1. α-cristobalite SiO2(101) slab bearing 4.9 single silanols (≡Si-OH) per square nanometer of surface, band of the C-H stretch of CH bonded to two C and Hf (10 modes per cell) at the reacting site after the step O-H* + HfCp2Cl2 → O-Hf(C5H5)2Cl* + HCl, cell area 1.6 nm²: r²SCAN+rVV10 (remark: the product may have lower forms) average bond length for the stretching mode 1.080 Å, Cartesian force constant of the bonded pair projected onto the bond axis 33.9 eV/Å²